With r2SCAN+rVV10, we obtain for In8Te3Se16S [No. 87] a density ρ of 5.52 g/cm³, a formation energy ΔEcp relative to the most competing phases of 39 meV/atom and a cohesion energy of 3.13 eV/atom. Calculations on a (10-12) slab of BaPdZn [No. 194] with DFT-LDA yield a WF of 3.04 eV. With r²SCAN, we obtain for Li2BaGa3 [No. 63] a modulus of elasticity in shear of 23 GPa and a Young modulus of 56 GPa. With r2SCAN+rVV10, we obtain for SrAuGa [P213] a V/N of 25.7 Å³ per atom. Calculations on VMo2 [No. 12] with r²SCAN yield a V/N of 14.8 Å³ per atom. With HSE06+D3, we obtain for Mg2TeI2 [R-3m] a V/N of 29.1 Å³ per atom. Calculations on a (100) slab of Y3Tl [No. 221] with r²SCAN (remark: on the YTl side of (100), N next to Y, H to Tl and Y) yield a kinetic barrier to dissociation of surface-bound NH3 with the r2SCAN meta-GGA of 0.89 eV, an E_ads(dissociated NH3, adjacent fragments, r2SCAN) of -0.75 eV and a r²SCAN transition state energy for dissociative chemisorption of NH3 of -0.078 eV. Calculations on NiV2O6 [P-1] with HSE yield a formation energy of -2.19 eV/atom. With r²SCAN, we obtain for Ca3Ta2O8 [I41/a] a formation energy of -3.31 eV/atom. Calculations on a (11-2) slab of InV2O6 [No. 12] with r2SCAN+rVV10 (remark: may be polar) yield a surface energy per unit area of 1.12 J m-2. Calculations on Y5S2 [C2/c] with r²SCAN yield a formation energy of -1.13 eV/atom. Calculations on La2SnO5 [No. 62] with the study of doping limits (r2SCAN, against HSE06's band edges) yield a p-type doping limit above the VBM of 1.40 eV and an EC − EF at the n-type doping limit of 0.78 eV. Calculations on HoFe3Ge2 [No. 62] with r²SCAN yield a compression modulus of 112 GPa. Calculations on Nb3Te2 [No. 139] with r2SCAN+rVV10 yield a formation energy of -0.42 eV/atom. With HSE, we obtain for Zn5TeSe4 [I-4] a computed bandgap of 2.38 eV. With the study of a defect in HSE06 (with r2SCAN+rVV10's lattice and size correction), we obtain for bismuth-site tin in SrBi2O4 [No. 12] an EC − ED (HSE06) of 1.68 eV, a HSE06 defect acceptor level above the VBM of 2.10 eV and a deepest defect level from the nearest band edge (HSE06) of 1.68 eV. Calculations on Hf3CN2 [Immm] with r²SCAN (remark: 91% if the elements aren't told apart) yield a surface area fraction of the dominant form on the equilibrium crystal shape of 57 %. With GGA-PBEsol, we obtain for a (110) slab of Sr4Ir6O19 [No. 197] a surface energy per unit area of 1.21 J m-2. Calculations on GaSiO3 [P-31m] with HSE yield a computed smallest valence-to-conduction band separation at the same k-point of 5.52 eV. With r²SCAN, we obtain for Gd6Ni12Ga4H [No. 229] a magnetic moment per atom of 0.00 μ_B/atom. With r²SCAN, we obtain for zinc pyrovanadate (Zn2V2O7) [No. 2] (nonmagnetic calculation) a formation energy of -2.23 eV/atom. With r²SCAN, we obtain for a (11-20) slab of Tc3Pd [No. 194] a WF of 4.39 eV. Calculations on a (110) slab of Tb6Ni2Ga [No. 71] (nonmagnetic calculation) with r²SCAN yield a WF of 3.50 eV. Calculations on a (01-12) slab of Cu2Au [No. 164] with r²SCAN yield a WF of 4.82 eV.